Computed values

## CoSe [P63/mmc], at a pressure of 3 GPa
rSCAN results
DOS near EF (about ±0.2 eV): 0.772 states/eV per atom
⟨vF⟩: 3.553 10⁵ m/s

## Au5Ga [R32]
PW91 results
DOS near EF (about ±0.2 eV): 0.324 states/eV per atom

## δ1-MoN
rSCAN results
DOS near EF (about ±0.2 eV): 0.523 states/eV per atom
⟨vF⟩: 6.541 10⁵ m/s

## NbZr2O6 [P-3m1], (0001) plane strained biaxially by +2.4%
WC results
remark: doubtful: the average over energy may be far from the value at the Fermi level itself, and can even change the other way
DOS near EF (about ±0.2 eV): 0.656 states/eV per atom

## LaPd2P2 [I4/mmm], (001) plane strained biaxially by +3.6%
r2SCAN results
DOS near EF (about ±0.2 eV): 0.309 states/eV per atom
ΔE vs. the undeformed cell: 21.80 meV/atom
mean in-plane stress (negative in compression): 5.310 GPa

## InSn [Cmme], (100) plane strained biaxially by -4.5%
PBEsol results
remark: doubtful: the k-mesh, or the interpolation on it, may be too coarse
DOS near EF (about ±0.2 eV): 0.555 states/eV per atom
⟨vF⟩: 9.267 10⁵ m/s

## NbCu [P-6m2]
r2SCAN results
DOS near EF (about ±0.2 eV): 0.747 states/eV per atom
⟨vF⟩: 5.360 10⁵ m/s

## Pt5RuGe2Si [Pm], (100) plane strained biaxially by -1%
PBE results
DOS near EF (about ±0.2 eV): 0.555 states/eV per atom
ΔE vs. the undeformed cell: 1.697 meV/atom
mean in-plane stress (negative in compression): -1.487 GPa

## Ni3Sn4 [C2/m], -1.5% uniaxial strain along [001]
PBEsol results
DOS near EF (about ±0.2 eV): 0.408 states/eV per atom
ΔE vs. the undeformed cell: 1.790 meV/atom
axial stress under uniaxial loading (tensile positive): -2.146 GPa

## CrCTe [Pmn21]
r2SCAN results
DOS near EF (about ±0.2 eV): 0.306 states/eV per atom
spin polarization near the Fermi level: 70.71 %
largest atomic spin magnetic moment: 2.706 Bohr magnetons

## RuVO4 [Cmmm]
PBE results
DOS near EF (about ±0.2 eV): 0.630 states/eV per atom

## InAlNSb [R3m], (0001) plane strained biaxially by +2%
r2SCAN results
DOS near EF (about ±0.2 eV): 0.186 states/eV per atom